DFT results

## Cl4K2NpO2 (space group #12)
r²SCAN+U results
site-resolved magnetic moment (Np): 0.81 Bohr magnetons
site-resolved magnetic moment (O): -0.04 Bohr magnetons

## Pb4Sn2Ta2O13 (lead tin tantalum oxide) (space group #44)
DFT-r2SCAN results
minimum Ta–O interatomic distance: 1.94 Å
minimum Sn–O interatomic distance: 2.03 Å
minimum Pb–O interatomic distance: 2.29 Å